Calculated properties

Calculations on Cs3Pu4Br12 in Immm with r2SCAN+rVV10 yield a computed bandgap energy of 0.00 eV.

Calculations on ZnUO4 in Cmmm with HSE06 yield a computed bandgap energy of 3.68 eV.

Calculations on C17H15FO3S in P-1 with HSE06 yield a computed bandgap energy of 4.07 eV.

Calculations on RbTlGeSeS2 in C2/m with HSE06 yield a computed bandgap energy of 2.29 eV.

Calculations on C13H16BNO2 in C2/c with HSE06 yield a computed bandgap energy of 4.69 eV.

With HSE06, we obtain for C6H22N2O6P2 in P21/c a computed bandgap energy of 8.24 eV.

Calculations on CaLuAgS3 in C2/m with HSE06 yield a computed bandgap energy of 1.66 eV.

With r2SCAN+rVV10, we obtain for BaInBi2 in P4/mmm a computed bandgap energy of 0.00 eV.

Calculations on RbPbAs in P63mc with HSE06 yield a computed bandgap energy of 0.66 eV.

Calculations on Ba4N2IBr in R-3m with HSE06 yield a computed bandgap energy of 1.92 eV.

Calculations on Sn2GeI6 in P-31m with HSE06 yield a computed bandgap energy of 2.38 eV.

With HSE06, we obtain for Na2Tm2US6 in C2/m (remark: 4f levels left out) a computed bandgap energy of 2.81 eV.